formula, symmetry, theory, volume [Å³/atom]
Hf5ZrVSb2, Amm2, PBEsol, 20.6
Ti4Au4AlIn3, Imm2, SG4, 17.5
Ta5Ru, Cmmm, PET-MAD-S 1.6 (machine-learned potential), 17.1
ZrSe2I2, P-1, r2SCAN+D3(BJ), 32.4